Calculated properties

## I$_{2}$O$_{4}$Pb$_{3}$S in #38
r2SCAN results
remark: doubtful
reciprocal of the direction-averaged inverse hole effective mass: 1.175 m_0

## BaBiBrMg in #166
r2SCAN+SOC results
reciprocal of the direction-averaged inverse hole effective mass: 0.248 m_0

## MgGeN$_{2}$ (magnesium germanium nitride) in #194
PBEsol+SOC results
reciprocal of the direction-averaged inverse hole effective mass: 1.268 m_0

## HfMgO$_{6}$ScY in #146
PBEsol results
remark: doubtful: two programs disagree under PBEsol
reciprocal of the direction-averaged inverse hole effective mass: 2.420 m_0

## InN$_{4}$ScY$_{2}$ in #8
r2SCAN results
reciprocal of the direction-averaged inverse hole effective mass: 0.663 m_0

## K$_{3}$Se$_{4}$V in #217
TM results
reciprocal of the direction-averaged inverse hole effective mass: 0.894 m_0

## C$_{4}$Si$_{3}$Zr in #115
PBEsol results
remark: doubtful
reciprocal of the direction-averaged inverse hole effective mass: 0.728 m_0

## BaCdO2 in R-3m
rMGGAC results
reciprocal of the direction-averaged inverse hole effective mass: 0.961 m_0

## BaFMgO$_{4}$P in #15
WC results
remark: doubtful
reciprocal of the direction-averaged inverse hole effective mass: 2.241 m_0

## La$_{2}$NbS$_{8}$Ta in #5
MS1 results
reciprocal of the direction-averaged inverse hole effective mass: 0.495 m_0

## Ca$_{4}$ClIN$_{2}$ in #166
r2SCAN+D4 results
reciprocal of the direction-averaged inverse hole effective mass: 0.777 m_0

## GaInSe$_{3}$TeZn in #1
PBEsol results
reciprocal of the direction-averaged inverse hole effective mass: 0.231 m_0
G$_{Hill}$: 19.93 GPa
VRH-averaged elastic modulus E: 50.33 GPa
Poisson's ratio (Voigt–Reuss–Hill average): 0.263
longitudinal sound velocity v$_{l}$ (polycrystalline): 3.377 km s⁻¹